DFT results

clean (110)-oriented NiAl surface, Ni atom (bonded to 4 C, and to 2 Ni and 2 Al of the surface) of intact adsorbed Ni(CO)4, coverage = 1.08/nm2 by r2SCAN on r2SCAN+rVV10 geometries (remark: partly dissociated, with a bond stretched by over 18%; at best metastable, as a reacted form is lower) -> Bader effective charge of nickel in the ground state 0.09 e, Bader charge on Ni in the core-hole state, including the charge of the hole 0.33 e, ΔN_Bader of the adsorbate (core-hole state minus ground state, overestimates charge transfer) 0.69
bare Pnma-NiSi(010) (shortest cell edge along b), surface Ni atom (bonded to 5 Si, and to Ni of the adsorbate; 0.1 Å below the adsorbate-free surface's top heavy atom) beside reacted Ni(CO)4 (split into C3NiO3 (on Ni and Si) and CO (on Ni)), coverage = 0.89/nm2 by r2SCAN on r2SCAN+rVV10 geometries (remark: the thin slab distorts; the surface is metastable, as it has a lower form; other products may be lower) -> Bader effective charge of nickel in the ground state -0.27 e, Bader charge on Ni in the core-hole state, including the charge of the hole 0.06 e